crystal	space group	system	functional	remark	segregation energy to the dislocation with E_F at VBM + 0.17 eV, sign chosen so that positive means attraction [eV]	segregation energy to the dislocation with E_F at VBM + 0.92 eV, sign chosen so that positive means attraction [eV]
Si	Fd-3m, #227	substitutional Sb on the Si site at the core of a vacancy-type Frank partial, Burgers vector 1/3⟨111⟩, line along ⟨110⟩, fault plane (111), core structure: 5/7 ring, with every atom fourfold, one defect per 15.4 Å of line	HSE06 on r²SCAN geometries	the same calculation in r2SCAN missed its lab check	0.46	0.47